Computed values

According to DD-RSH-CAM, the Mn<sub>Cd</sub> defect in ordered Mg<sub>0.75</sub>Cd<sub>0.25</sub>Te (space group #215) (ordered phase of the alloy) has a d<sub>NN</sub>(Mn–Te) at q = 0 of 2.81 Å and a manganese displacement from the lattice site in the 0 charge state of 0.00 Å.